First-principles data

clean (100)-oriented TiN surface, reaction Mo(cht)(CO)3 → C10H7MoO3* + H* (by C-H scission, on the surface's metal atoms; Mo(cht)(CO)3 = tricarbonyl(cycloheptatriene)molybdenum) at a full inhibitor layer of pyridine (bound by pyridine → C5H4N* + ½ H2; 4.5 per nm²), less one molecule per cell,, at a gas pressure of 10 Pa, in a 1.78 nm² simulation cell | transition-state theory on r2SCAN+rVV10 (remark: not checked against measurements; a product has no bond to the surface, and might desorb; assumes that the H is carried off; its electronic state is in doubt; with estimated vibrations) | log10(net TOF / s⁻¹) at 150 °C, without competing reactions -23.2 | log10(net TOF / s⁻¹) at 250 °C, without competing reactions -19.4 | log10(net TOF / s⁻¹) at 350 °C, without competing reactions -16.8
2×1 reconstruction of the Si0.5Ge0.5 (100) surface terminated with one hydrogen per dimerized atom, reaction Ge-H* + GeCl4 → Ge-GeCl3* + HCl, slab cell with a surface area of 1.22 nm² | ωB97M-V//r2SCAN+rVV10 (remark: not checked against measurements; one random arrangement of the alloy) | overall energy change of reaction from isolated reactants to isolated products -0.51 eV
bare Ru(0001) surface, reaction Ru(tmm)(CO)3 → Ru(tmm)(CO)2* + CO* (Ru(tmm)(CO)3 = tricarbonyl(trimethylenemethane)ruthenium) at a full inhibitor layer of butyltrihydroxysilane (bound by Si(nBu)(OH)3 → SiC4H11O3* + ½ H2; 5.1 per nm²), less one molecule per cell,, at a gas pressure of 10 Pa, in a 1.57 nm² simulation cell | transition-state theory on r2SCAN+rVV10 (remark: not checked against measurements; from a constrained structure, not a true saddle; the product can fall back, so it assumes a further step that takes 1 s; the reference layer relaxed to a lower form; the top may be a constrained point on the way into the layer; with estimated vibrations) | log10(net TOF / s⁻¹) at 150 °C, without competing reactions -12.5 | log10(net TOF / s⁻¹) at 250 °C, without competing reactions -12.8 | log10(net TOF / s⁻¹) at 350 °C, without competing reactions -13.0
bare W(110) surface, reaction Al(iBu)3 → C12H26Al* + H* (by C-H scission; Al(iBu)3 = triisobutylaluminium) at a full inhibitor layer of butanethiol (bound by BuSH → C4H9S* + ½ H2; 6.1 per nm²), less one molecule per cell,, slab cell with a surface area of 1.48 nm² | r2SCAN+rVV10 (remark: not checked against measurements; the reference layer relaxed to a lower form) | ΔEr for forming the adsorbed products from the non-interacting reactants 0.04 eV
bare Cu(110) surface, RuO4 adsorbed, slab cell with a surface area of 1.08 nm² | rev-vdW-DF2//r2SCAN+rVV10 (remark: this method missed its lab check on desorption) | molecular E_ads, negative for exothermic adsorption -3.35 eV
a-HfO2 (6.7 OH/nm²), GaCl3 adsorbed on a full inhibitor layer of (dimethylamino)trimethylsilane (bound by SiMe3(NMe2) + H* → SiC3H9* + C2H7N; 2.5 per nm²), slab cell with a surface area of 1.19 nm² | ωB97M-V//r2SCAN+rVV10 (remark: not checked against measurements; one patch of a glass that a learned potential made) | molecular E_ads, negative for exothermic adsorption -2.09 eV
bare Co(0001) surface, bis(2,4-dimethylpentadienyl)ruthenium adsorbed, slab cell with a surface area of 1.47 nm² | RPBE//r2SCAN+rVV10 (remark: not checked against measurements; a lower, reacted state exists) | molecular E_ads, negative for exothermic adsorption 0.93 eV
bare tetragonal W2N(001), of the β-Mo2N type, reaction Hf(NMe2)4 → C8H23HfN4* + H* (by C-H scission, on the surface's metal atoms; Hf(NMe2)4 = tetrakis(dimethylamido)hafnium), 1.46 nm² cell, gas at 10 Pa | transition-state theory on rev-vdW-DF2//r2SCAN+rVV10 (remark: this method missed its lab check on sticking probabilities; its electronic state is in doubt; the slab has a lower form) | log10(net TOF / s⁻¹) at 150 °C, without competing reactions 4.1 | log10(net TOF / s⁻¹) at 250 °C, without competing reactions 4.1 | log10(net TOF / s⁻¹) at 350 °C, without competing reactions 4.0 | log10(net TOF / s⁻¹) at 450 °C, without competing reactions 4.0
a-SiO2 (4.1 OH/nm²), reaction Ru(tmm)(CO)3 → Ru(tmm)(CO)2* + CO (Ru(tmm)(CO)3 = tricarbonyl(trimethylenemethane)ruthenium) at a full inhibitor layer of phenol (bound by phenol + OH* → C6H5O* + H2O; 4.1 per nm²), less one molecule per cell,, slab cell with a surface area of 1.45 nm² | HSE06-D3(BJ)//r2SCAN+rVV10 (remark: not checked against measurements; from a constrained structure, not a true saddle; one patch of a glass that a learned potential made; the constraint may raise the top; the slab has a lower form) | ΔETS (vs. separated reactants) 2.24 eV | activation barrier from the adsorbed state 2.91 eV | change in transition-state energy on inhibition, inhibited minus uninhibited, most favourable site on each surface 1.30 eV
GaN(0001), with OH on three in four of the top Ga atoms and H2O on the rest, reaction O-H* + Ru(tmm)(CO)3 → O-Ru(CO)3(tmm·H)* (Ru(tmm)(CO)3 = tricarbonyl(trimethylenemethane)ruthenium), 1.05 nm² cell, gas at 10 Pa | transition-state theory on optB88-vdW//r2SCAN+rVV10 (remark: r2SCAN+rVV10 missed its lab check on sticking probabilities; includes a surface proton's move; other bonds change too; the polar slab has an unscreened field; the slab has a lower form; with estimated vibrations) | log10 of the rate constant of the reverse reaction in s⁻¹ at 250 °C 5.8
β-Si3N4(0001) with 6.0 OH and 6.0 NH per nm², carrying the product of Ru(chd)(CO)3 → Ru(chd)(CO)2* + CO, reaction Ru(chd)(CO)2* + H2 → Ru(chd)(CO)2(H2) (which leaves the surface), slab cell with a surface area of 1.50 nm² | HSE06-D3(BJ)//r2SCAN+rVV10 (remark: not checked against measurements; the reference surface relaxed to a lower form; the slab has a lower form) | activation barrier from the adsorbed state 0.42 eV | ΔETS (vs. separated reactants) 0.33 eV | ΔEr for forming the adsorbed products from the non-interacting reactants -0.33 eV | overall energy change of reaction from isolated reactants to isolated products 0.25 eV | byproduct desorption energy, E_des 0.59 eV
bare CoSi2(111), ending in a Si-Co-Si trilayer, reaction Hf(NMe2)4 → C8H23HfN4* + H* (by C-H scission; Hf(NMe2)4 = tetrakis(dimethylamido)hafnium) at a full inhibitor layer of butanethiol (bound by BuSH → C4H9S* + H*; 3.6 per nm²), less one molecule per cell,, 1.10 nm² cell | r2SCAN+rVV10 | d(C–H) of the reacting pair at the TS 1.58 Å | d(H–Si) of the reacting pair at the TS 2.38 Å | d(C–Si) of the reacting pair at the TS 2.79 Å
amorphous WO3 with 4.1 OH per nm² (a model of tungsten's native oxide), carrying the product of O-H* + RuCpEt(CO)2 → O-Ru(C5H5)(CO)2* + C2H6, reaction Ru(C5H5)(CO)2* + H2 → RuH(C5H5)(CO)2* + H* (with that H on an atom that held the fragment, and then RuC7H6O2 leaves to the gas), 1.46 nm² cell, gas at 10 Pa | transition-state theory on HSE06-D3(BJ)//r2SCAN+rVV10 (remark: not checked against measurements; one patch of a glass that a learned potential made; the precursor's own reaction is doubtful) | Arrhenius activation energy at 250 °C, relative to the adsorbed state 1.18 eV | log10 of the rate constant from the adsorbed state in s⁻¹ at 250 °C 1.0 | log10 of the rate constant of the reverse reaction in s⁻¹ at 250 °C 2.8 | Ea for desorption of the gaseous product (Arrhenius, 250 °C) 0.94 eV | 250 °C desorption rate constant of the gaseous product, as log10(k/s⁻¹) 8.9 | log10 of the reaction probability per impingement at T = 250 °C -12.2
wurtzite CoO(0001) with 5.7 bridging OH per nm² (a model of cobalt's native oxide), reaction Mo(cht)(CO)3 → C10H7MoO3* + H* (by C-H scission, and then H2O leaves to the gas, taking the surface's OH with it; Mo(cht)(CO)3 = tricarbonyl(cycloheptatriene)molybdenum), 1.40 nm² cell | HSE06-D3(BJ)//r2SCAN+rVV10 (remark: not checked against measurements) | ΔEr for forming the adsorbed products from the non-interacting reactants -0.39 eV | overall energy change of reaction from isolated reactants to isolated products 0.51 eV | byproduct desorption energy, E_des 0.90 eV
bare Mo(110) surface, reaction [C4H9S]* + MoO2Cl2 → Cl* + [C4H9S]MoO2Cl* at a full inhibitor layer of butanethiol (bound by BuSH → C4H9S* + ½ H2; 5.9 per nm²), less one molecule per cell,, at a gas pressure of 10 Pa, in a 1.54 nm² simulation cell | transition-state theory on optB88-vdW//r2SCAN+rVV10 (remark: not checked against measurements; from a constrained structure, not a true saddle; the adsorbed precursor is ionized, so this holds only at about one per cell; the top may be a constrained point on the way into the layer; the top of the way in, as none of the reaction's own was located; with estimated vibrations) | log10(net TOF / s⁻¹) at 250 °C, without competing reactions 0.2 | log10(net TOF / s⁻¹) at 400 °C, without competing reactions 0.0 | log10(net TOF / s⁻¹) at 550 °C, without competing reactions 0.0
AlN(0001), with NH2 on three in four of the top Al atoms and NH3 on the rest, carrying the product of N-H* + MoO2(acac)2 → N-MoO(OH)(acac)2*, reaction MoO(OH)(acac)2* + H2 → MoHO(OH)(acac)* + Hacac, at a gas pressure of 10 Pa, in a 1.00 nm² simulation cell | transition-state theory on rev-vdW-DF2//r2SCAN+rVV10 (remark: not checked against measurements; an unconfirmed saddle; the adsorbed and transition states count from slightly different forms of the surface; the polar slab has an unscreened field; the precursor's own reaction is doubtful; the saddle covers only part of the step; with estimated vibrations) | Arrhenius activation energy at 250 °C, relative to the adsorbed state 1.02 eV | log10 of the rate constant from the adsorbed state in s⁻¹ at 250 °C 2.4
hydroxylated hexagonal La2O3(0001), with 10.0 OH per nm², reaction [C6H6N]* + HfCl4 → Cl* + [C6H6N]HfCl3 at a full inhibitor layer of aniline (bound by aniline + OH* → C6H6N* + H2O; 3.3 per nm²), 1.20 nm² cell | optB88-vdW//r2SCAN+rVV10 (remark: not checked against measurements; from a constrained structure, not a true saddle; the constraint may raise the top; the products lie above the transition state; the slab has a lower form; the surface has many forms, and lower ones may exist) | ΔETS (vs. separated reactants) -0.38 eV
amorphous Ta2O5 with 4.7 OH per nm², carrying the product of O-H* + Mo(C6H6)2 → O-Mo(C6H6)(C6H6·H)*, H2 adsorbed, 1.27 nm² cell | transition-state theory on HSE06-D3(BJ)//r2SCAN+rVV10 (remark: not checked against measurements; one patch of a glass that a learned potential made; the slab has a lower form) | molecular desorption activation energy from the local Arrhenius slope at 250 °C 0.00 eV | log10 of the rate constant for non-dissociative desorption in s⁻¹ at 150 °C 12.5 | log10 of the rate constant for non-dissociative desorption in s⁻¹ at 250 °C 12.5 | log10 of the rate constant for non-dissociative desorption in s⁻¹ at 350 °C 12.5 | log10 of the rate constant for non-dissociative desorption in s⁻¹ at 450 °C 12.5
a-Si2N2O surface with 1.7 NH2 nm⁻², 3.4 OH nm⁻² and 3.4 NH nm⁻², reaction O-H* + RuCp2 → O-Ru(C5H5)* + CpH (RuCp2 = bis(cyclopentadienyl)ruthenium), slab cell with a surface area of 1.18 nm² | optB88-vdW//r2SCAN+rVV10 (remark: not checked against measurements; its edge-sharing tetrahedra may be unusually reactive; one patch of a glass that a learned potential made; the slab has a lower form) | ΔEr for forming the adsorbed products from the non-interacting reactants 0.36 eV | overall energy change of reaction from isolated reactants to isolated products 2.00 eV | byproduct desorption energy, E_des 1.64 eV